First-principles data

* MoNiSi(010) (Pnma, orthorhombic), thickness t = 9.0 Å: r²SCAN calculated bandgap 0.0 eV